At the DFT code (PBE) with saddles level, Cu–0.3 at.% Ag alloy (40 nm grain size, Σ5(310) GBs) shows a self-diffusion activation energy in the solute-covered boundary of 1.18 eV, a residual solute content in the grains of 0.021 at%, an energy change upon segregation ΔE_seg of -0.693 eV and a log₁₀(τ/h) of 4.70.
According to VASP (PBEsol) with Borisov's relation, Cu with 0.4% Nb, 30 nm grains and Σ5(310) boundaries has a self-diffusion activation energy in the solute-covered boundary of 1.36 eV, a residual solute content in the grains of 0.024 at%, an energy change upon segregation ΔE_seg of -1.38 eV and a log₁₀(τ/h) of 5.15.
According to GGA-PBE, Cu–0.41 at.% Zr alloy (30 nm grain size, Σ5(310) GBs) has a self-diffusion activation energy in the solute-covered boundary of 1.36 eV and an energy change upon segregation ΔE_seg of -1.80 eV.
At the GGA-PBE level, Cu–0.15 at.% Zr alloy (120 nm grain size, Σ5(310) GBs) shows a self-diffusion activation energy in the solute-covered boundary of 1.36 eV and an energy change upon segregation ΔE_seg of -1.80 eV.
At the GGA-PBE level, polycrystalline Cu containing 0.072% B (grain size 200 nm, Σ5(100) twist boundaries) shows a self-diffusion activation energy in the solute-covered boundary of 1.47 eV and an energy change upon segregation ΔE_seg of -1.63 eV.
At the DFT code (PBE) with saddles level, Cu with 0.225% Ti, 30 nm grains and Σ5(310) boundaries shows a self-diffusion activation energy in the solute-covered boundary of 1.28 eV, a residual solute content in the grains of 0.000 at%, an energy change upon segregation ΔE_seg of -0.877 eV and a log₁₀(τ/h) of 2.60.
According to PBE saddle and defect formation energies, Al–0.24 at.% Mg alloy (60 nm grain size, Σ5(310) GBs) has a self-diffusion activation energy in the solute-covered boundary of 0.882 eV.
At the PBE saddle and defect formation energies level, Al–0.17 at.% Y alloy (80 nm grain size, Σ5(310) GBs) shows a self-diffusion activation energy in the solute-covered boundary of 1.05 eV.